{"formula": "rutile GeO2", "sg": "P4_2/mnm, tetragonal", "xc": "GGA-PBE", "lowest optical phonon at the zone centre (negative if imaginary) [cm⁻¹]": 151.6}
{"formula": "RhMo", "sg": "R-3m, rhombohedral", "case": "-1% (0001) biaxial strain", "xc": "GGA-PBEsol", "lowest optical phonon at the zone centre (negative if imaginary) [cm⁻¹]": 121.5}
{"formula": "anatase-type ZrO2", "sg": "I41/amd", "xc": "GGA-PBEsol", "lowest optical phonon at the zone centre (negative if imaginary) [cm⁻¹]": 126.9, "mean electronic relative permittivity": 4.476, "long-wavelength refractive index (mean over directions)": 2.116, "birefringence (extraordinary less ordinary index)": -0.048, "expt.": "ZrO2 (baddeleyite, P21/c): size of the birefringence = 0.07 (single crystal, at 589 nm); ZrO2 (phase not stated): electronic permittivity = 4.8 (refractive index squared), refractive index = 2.2 (at 633 nm)"}
{"formula": "1T-PtSe2", "sg": "P-3m1", "case": "+2% biaxial strain in the (0001) plane", "xc": "DFT-LDA", "lowest optical phonon at the zone centre (negative if imaginary) [cm⁻¹]": 163.6}
{"formula": "defect chalcopyrite ZnGa2Se4", "sg": "I-4", "xc": "GGA-PBE", "lowest optical phonon at the zone centre (negative if imaginary) [cm⁻¹]": 77.02, "mean electronic relative permittivity": 7.704, "long-wavelength refractive index (mean over directions)": 2.776}
{"formula": "TlGaCr4C2", "sg": "P-6m2, hexagonal", "xc": "PET-OMat-S (machine-learned potential)", "lowest optical phonon at the zone centre (negative if imaginary) [cm⁻¹]": 52.51}
{"formula": "AlInSc2N4", "sg": "Pmmm, orthorhombic", "xc": "PET-MAD-S 1.6 (machine-learned potential)", "lowest optical phonon at the zone centre (negative if imaginary) [cm⁻¹]": -105.9}
{"formula": "dhcp Al", "xc": "PET-OMat-S (machine-learned potential)", "lowest optical phonon at the zone centre (negative if imaginary) [cm⁻¹]": 86.09}